Formula & Space group & System & Functional & Remark & Result \\
\hline
antiperovskite Ca$_{3}$OSn & Pm$\bar{3}$m & substitutional carbon on the oxygen site & the study of a defect (r²SCAN, against HSE06's band edges) & - & E$_{form}$ (mid-gap Fermi level, growth conditions favoring the defect) 1.15 eV \\
CdMgO$_{4}$Pb & Imma & - & HSE06 hybrid DFT & - & theoretical energy gap 2.03 eV \\
MnNi6Zn & P4/mmm & - & r2SCAN meta-GGA & - & root-mean-square Fermi speed ⟨v_F²⟩^(1/2) 4.75 10⁵ m/s; unscreened plasma frequency along a 5.44 eV; plasma frequency along the b axis 5.44 eV; plasma frequency ω$_{p}$ along c 5.69 eV \\
Be$_{2}$MgSe$_{3}$ & Cmc2$_{1}$ & - & DD-RSH-CAM with spin-orbit coupling & - & offset of the lowest direct gap above the band gap calculated with DD-RSH-CAM 0.08 eV \\
HfMo$_{6}$Ta$_{5}$ & Immm & dilute Ca impurity & r2SCAN meta-GGA & - & solution energy of Ca 3.36 eV; enthalpy of solution of Ca at saturation 3.36 eV; relaxation volume of the Ca solute 8.9 Å^3 \\
Lu2Mo4O15 & P21/c & interstitial Ag & the study of a defect (r²SCAN, against HSE06's band edges) & - & E$_{form}$ (mid-gap Fermi level, growth conditions favoring the defect) 0.23 eV; interstitial formation energy at mid-gap (elemental reference) 0.23 eV \\
CIn$_{8}$Mo$_{12}$O$_{48}$ & P1 & without spin polarization & r2SCAN meta-GGA & - & cell volume per atom 18.1 Å³ per atom \\
Br$_{2}$F$_{2}$PbSr & P4mm & (103) surface plane & r2SCAN meta-GGA & - & surface energy 0.35 J/m² \\
CaMgS$_{2}$ & R$\bar{3}$m & - & DD-RSH-CAM & - & theoretical energy gap 4.52 eV \\
YMg11Ni & C2/m & (010) surface & the study of adsorption in HSE06 (starting from r²SCAN's structures) & - & OH adsorption energy (HSE06) -1.63 eV; chlorine adsorption energy calculated with the HSE06 hybrid functional -2.15 eV; difference in adsorption energy (Cl minus OH) at the HSE06 level -0.527 eV \\
Bi$_{2}$O$_{7}$Si$_{2}$ & C2/m & - & derived from HSE06, and from the study of self-trapping (r²SCAN, with the carrier's self-interaction removed), with any spin-orbit correction & - & theoretical energy gap, corrected for any spin-orbit coupling, minus the depth of the self-trapped hole (STH) state measured from the VBM 2.01 eV \\
CaV3O8 & P21/m & (10-1) surface, on: cation & r²SCAN+U & - & ΔE$_{ads}$(H$_{2}$O) at a metal/metalloid cation site -0.81 eV; ΔE$_{ads}$(NH$_{3}$) at a metal/metalloid cation site -0.95 eV; adsorption energy difference (H$_{2}$O minus NH$_{3}$) at a metal or metalloid cation site 0.14 eV \\
Ca$_{7}$F$_{16}$Zn & Fm$\bar{3}$m & (100) surface plane & r2SCAN meta-GGA & - & surface energy 1.50 J/m² \\
GaAlN2 & Pmc21 & - & r2SCAN meta-GGA & - & bulk modulus B 204 GPa \\
Cd$_{2}$HgSTe$_{2}$ & Cmc2$_{1}$ & - & r²SCAN+rVV10 & - & formation energy from the elements -0.44 eV per atom \\
orthorhombic palladium monosilicide & - & (011) surface plane & RPBE & on (011), with the saddle 1.75 eV below the gas & dissociative adsorption barrier of gas-phase O$_{2}$ (RPBE) 0.00 eV \\